Sr2GdIrO6 [C2/m]; r2SCAN meta-GGA; crystal density 7.36 g/cm3; energy relative to the most stable decomposition products 5 meV/atom; E_coh per atom 5.73 eV per atom
CuNiSb2 [P-3m1, no. 164]; r2SCAN meta-GGA; crystal density 8.31 g/cm3; energy relative to the most stable decomposition products 14 meV/atom; E_coh per atom 3.54 eV per atom; N(E_F) 0.35 per eV per atom
Cu2SiSe2S [Cmc21, no. 36]; r2SCAN meta-GGA; crystal density 4.90 g/cm3; energy relative to the most stable decomposition products 32 meV/atom; E_coh per atom 3.81 eV per atom
BiGa8As7 [F-43m, no. 216]; HSE06 hybrid DFT; crystal density 5.59 g/cm3; energy relative to the most stable decomposition products 34 meV/atom
Ba(BF4)2 [C2/m]; r2SCAN+rVV10; crystal density 3.83 g/cm3; energy relative to the most stable decomposition products -91 meV/atom; E_coh per atom 5.53 eV per atom
LaReN3 [R-3c]; r2SCAN meta-GGA; crystal density 9.96 g/cm3; energy relative to the most stable decomposition products -92 meV/atom; E_coh per atom 6.11 eV per atom; N(E_F) 0.21 per eV per atom
SnRb2O2 [P212121, no. 19]; r2SCAN meta-GGA; crystal density 4.37 g/cm3; energy relative to the most stable decomposition products -14 meV/atom; E_coh per atom 3.60 eV per atom
Pd2Mn [Pnma, no. 62]; r2SCAN meta-GGA; crystal density 9.96 g/cm3; energy relative to the most stable decomposition products -13 meV/atom; E_coh per atom 4.26 eV per atom; N(E_F) 0.20 per eV per atom
SnMnZnO4 [P4122, no. 91]; r2SCAN+U; crystal density 5.93 g/cm3; energy relative to the most stable decomposition products -2 meV/atom
Sn3TiCa4Si4O20 [P-1, no. 2]; PBE0; crystal density 4.28 g/cm3; energy relative to the most stable decomposition products 3 meV/atom
In2ZnCu2S5 [Cm, no. 8]; r2SCAN+rVV10; crystal density 4.69 g/cm3; energy relative to the most stable decomposition products 12 meV/atom; E_coh per atom 3.75 eV per atom
Mo3BaO10 [P21/c, no. 14]; r2SCAN+U; crystal density 5.00 g/cm3; energy relative to the most stable decomposition products 6 meV/atom
Al5In3O12 [Ia-3d, no. 230]; r2SCAN meta-GGA; crystal density 5.38 g/cm3; energy relative to the most stable decomposition products 48 meV/atom; E_coh per atom 5.68 eV per atom
MnAsO4 [P21/c, no. 14]; r2SCAN meta-GGA; crystal density 4.47 g/cm3; energy relative to the most stable decomposition products -3 meV/atom; E_coh per atom 4.56 eV per atom
W3MoS8 [P-6m2]; r2SCAN+rVV10; crystal density 6.91 g/cm3; energy relative to the most stable decomposition products 0 meV/atom; E_coh per atom 5.59 eV per atom
PaDyO4 [I41/amd, no. 141]; r2SCAN meta-GGA; crystal density 9.87 g/cm3; energy relative to the most stable decomposition products -168 meV/atom
Li2Sm2Si3 [Cmcm]; r2SCAN meta-GGA; crystal density 4.92 g/cm3; energy relative to the most stable decomposition products -15 meV/atom; N(E_F) 0.15 per eV per atom
Y5Mg4Ru4 [I4/mmm]; r2SCAN meta-GGA; crystal density 5.58 g/cm3; energy relative to the most stable decomposition products 29 meV/atom; E_coh per atom 4.28 eV per atom; N(E_F) 0.50 per eV per atom
Heusler SnFeCo2 [Fm-3m, no. 225]; r2SCAN meta-GGA; crystal density 9.17 g/cm3; energy relative to the most stable decomposition products 59 meV/atom; E_coh per atom 4.40 eV per atom; N(E_F) 0.14 per eV per atom
PaNaO3 [Pm-3m, no. 221]; r2SCAN meta-GGA; crystal density 6.18 g/cm3; energy relative to the most stable decomposition products 95 meV/atom; E_coh per atom 6.42 eV per atom
Mo2O5 [I-4]; r2SCAN+U; crystal density 4.78 g/cm3
Y3Cu2Ga3 [Cmcm]; r2SCAN meta-GGA; crystal density 6.24 g/cm3; energy relative to the most stable decomposition products 17 meV/atom; E_coh per atom 4.19 eV per atom; N(E_F) 0.52 per eV per atom
cubic AlLaO3 [Pm-3m, no. 221]; r2SCAN meta-GGA; crystal density 6.55 g/cm3; energy relative to the most stable decomposition products -66 meV/atom; E_coh per atom 6.82 eV per atom; vs experiment: AlLaO3 (rhombohedral perovskite, R-3c): density 6.51 g/cm³
MoLa2N3 [Immm, no. 71]; r2SCAN meta-GGA; crystal density 7.26 g/cm3; energy relative to the most stable decomposition products 39 meV/atom; E_coh per atom 5.91 eV per atom; N(E_F) 0.45 per eV per atom
Sn2BeMgAs4 [I-4, no. 82]; r2SCAN+rVV10; crystal density 4.82 g/cm3; energy relative to the most stable decomposition products 23 meV/atom; E_coh per atom 3.41 eV per atom
Ga3Au2 [P63/mmc, no. 194]; r2SCAN meta-GGA; crystal density 10.66 g/cm3; energy relative to the most stable decomposition products 1 meV/atom; E_coh per atom 3.29 eV per atom; N(E_F) 0.27 per eV per atom
ScS2 [Immm]; r2SCAN meta-GGA; crystal density 3.11 g/cm3; E_coh per atom 5.02 eV per atom
InPt7Ge2 [I4/mmm, no. 139]; r2SCAN meta-GGA; crystal density 16.47 g/cm3; energy relative to the most stable decomposition products 4 meV/atom; E_coh per atom 5.43 eV per atom; N(E_F) 0.34 per eV per atom
Zr3O [Cmmm]; r2SCAN meta-GGA; crystal density 6.76 g/cm3; energy relative to the most stable decomposition products -9 meV/atom; E_coh per atom 6.49 eV per atom; N(E_F) 0.44 per eV per atom
SnLa2Se [I41/amd, no. 141]; r2SCAN meta-GGA; crystal density 6.09 g/cm3; energy relative to the most stable decomposition products 2 meV/atom; E_coh per atom 5.01 eV per atom; N(E_F) 0.20 per eV per atom
Sn2Te5 [C2/m, no. 12]; r2SCAN meta-GGA; crystal density 6.15 g/cm3; energy relative to the most stable decomposition products 33 meV/atom; E_coh per atom 2.68 eV per atom; N(E_F) 0.20 per eV per atom
Ga5Lu3O12 [Ia-3d, no. 230]; r2SCAN meta-GGA; crystal density 7.85 g/cm3; energy relative to the most stable decomposition products -24 meV/atom; E_coh per atom 5.85 eV per atom